[GGA-PBE] SnGeSiS6 (Cc), at 1 GPa: first-shell Si bond distance (max.) = 2.172 angstrom, relative volume variation = -4.735 %
[SevenNet-l3i5 (machine-learned potential)] monoclinic CdFeSSe (Cm) (remark: doubtful): atomic volume = 24.7 Å3/atom
[GGA-PBEsol] tetragonal indium sodium oxide (InNaO) (P4/mmm), biaxially strained by +2.4% in the (001) plane: average DOS within approximately ±0.2 eV of the Fermi level = 0.227 states/eV per atom, mean Fermi speed = 5.332 10⁵ m/s, strain-induced change in total energy = 5.018 meV atom⁻¹, direction-averaged in-plane stress σip (positive for tension) = 1.990 GPa
[GGA-PBEsol] trigonal gallium aluminum arsenide (Ga₂AlAs₃) (P3m1), biaxially strained by +1.5% in the (0001) plane: strain-induced change in total energy = 4.891 meV atom⁻¹, direction-averaged in-plane stress σip (positive for tension) = 2.263 GPa
[GGA-PBEsol] tetragonal Li₂CaGeO₄ (I4̄2m), -1.5% equibiaxial strain in (001), other strain components zero: lowest optical-branch frequency at the BZ center (negative for an imaginary mode) = 197.1 cm^-1, average high-frequency dielectric constant = 3.384
[PET-OMAD-S (machine-learned potential)] trigonal AsCuS₂ (P3m1) (remark: without LO-TO splitting): highest optical phonon frequency at Γ = 366 cm^-1
[SevenNet-l3i5 (machine-learned potential)] orthorhombic LaZrNO₂ (Pmma): E_form = -2.59 eV/atom
[GGA-PBEsol] trigonal S (P3₁21): theoretical density = 2.150 g/cm3, average nearest-neighbour interatomic distance = 2.074 angstrom, cell parameter a = 4.417 angstrom, cell parameter along the c axis = 4.398 angstrom, mean S-site bond distance (CN = 2) = 2.074 angstrom [measured: S (octahedral (orthorhombic), Fddd): density = 2.07 g/cm³ (273 K)]